First-principles data

crystal  symmetry  case  method  remark  result
Ge  P-62m  -  PBEsol  -  density of electronic states g(E) within roughly 0.2 eV on either side of the Fermi level 0.478 states/eV per atom
TiCuZnCd  Pmmm  on the lattice of TiCuZnAl  r2SCAN  -  density of electronic states g(E) within roughly 0.2 eV on either side of the Fermi level 0.990 states/eV per atom; mean Fermi velocity ⟨v$_{F}$⟩ 3.291 10⁵ m/s
YHfAu$_{4}$  P4/mmm  -  mBEEF  -  density of electronic states g(E) within roughly 0.2 eV on either side of the Fermi level 0.268 states/eV per atom
Ti$_{2}$Ru  P4/mmm  -  r²SCAN+rVV10  -  density of electronic states g(E) within roughly 0.2 eV on either side of the Fermi level 0.826 states/eV per atom
LaNiO$_{2}$  P4/mmm  -3% equibiaxial strain in (100)  r2SCAN  -  density of electronic states g(E) within roughly 0.2 eV on either side of the Fermi level 0.123 states/eV per atom; spin polarization near E$_{F}$ 51.41 %; highest spin moment of any atom 0.908 μ_B
BaZnSi$_{3}$  I4mm  -  LDA  -  density of electronic states g(E) within roughly 0.2 eV on either side of the Fermi level 0.312 states/eV per atom
AuIn$_{2}$Sn$_{2}$Sb  R$\bar{3}$m  -  HSEsol  doubtful  density of electronic states g(E) within roughly 0.2 eV on either side of the Fermi level 0.365 states/eV per atom
Ti$_{2}$MoPd  Fm$\bar{3}$m  -  SCAN  -  density of electronic states g(E) within roughly 0.2 eV on either side of the Fermi level 0.390 states/eV per atom; mean Fermi velocity ⟨v$_{F}$⟩ 3.665 10⁵ m/s
AlB2-type ScZn$_{2}$  -  -2% equibiaxial strain in (0001)  HSE06  -  density of electronic states g(E) within roughly 0.2 eV on either side of the Fermi level 0.472 states/eV per atom; mean Fermi velocity ⟨v$_{F}$⟩ 6.347 10⁵ m/s; E$_{strained}$ − E$_{unstrained}$ 9.920 meV per atom; average in-plane stress (tensile positive) -4.678 GPa
HfTiNb$_{6}$  Cmmm  -  r2SCAN  -  density of electronic states g(E) within roughly 0.2 eV on either side of the Fermi level 1.546 states/eV per atom
SnGe$_{3}$  R$\bar{3}$m  uniaxial [11$\bar{2}$0] strain of +3%, laterally clamped  r2SCAN  -  density of electronic states g(E) within roughly 0.2 eV on either side of the Fermi level 0.043 states/eV per atom; E$_{strained}$ − E$_{unstrained}$ 8.247 meV per atom; tension-positive uniaxial stress 3.300 GPa
TiHf$_{2}$Ga  P4/mmm  in the unit cell of TiNb$_{2}$Ga  r²SCAN+SOC  -  density of electronic states g(E) within roughly 0.2 eV on either side of the Fermi level 1.005 states/eV per atom